First-principles data

RbBF4 (I41/amd) by DFT-r2SCAN → density 3.22 g/cm³, energy above competing phases -295 meV/atom, cohesive energy 4.99 eV/atom
Sr3Sc2O5I2 (No. 139) by r2SCAN+rVV10 → density 4.85 g/cm³, energy above competing phases 4 meV/atom, cohesive energy 5.79 eV/atom